DFT results

## orthorhombic Hf3PbO8 (No. 71)
DFT (PBEsol) results
remark: doubtful: the cell and its end members may not have kept one structure
energy of mixing from PbO2 and HfO2 in the P42/mnm structure: 22.98 meV/atom

## tetragonal HfPbO4 (No. 109)
r2SCAN meta-GGA results
remark: doubtful: the cell and its end members may not have kept one structure
energy of mixing from PbO2 and HfO2 in the P42/mnm structure: 33.22 meV/atom

## orthorhombic HfPb3O8 (No. 71)
r2SCAN+rVV10 results
remark: doubtful: the cell and its end members may not have kept one structure
energy of mixing from PbO2 and HfO2 in the P42/mnm structure: 19.07 meV/atom